formula  system  method  remark  Bader charge of Mo (ground state) [e]  Bader charge of Mo (with the core hole, counting its charge) [e]
Mo(110) (clean surface)  surface Mo atom (bonded to 10 Mo, and to C and S of the adsorbate; 0.2 Å above the adsorbate-free surface's top heavy atom) beside reacted thiophene (rearranged), coverage 0.89 per nm²  r2SCAN on r2SCAN+rVV10 geometries  other products may be lower  0.45  -0.02